Calculated properties

MgRh2PdB (P4/mmm, No. 123), neutral point defect Mg_Rh, 30-atom supercell, referenced to the pure elements / DFT (PBEsol) / formation energy -0.38 eV
MgLa3O (Pm-3m), neutral O vacancy, 40-atom cell, from the pure elements / DFT (r2SCAN) / formation energy 7.21 eV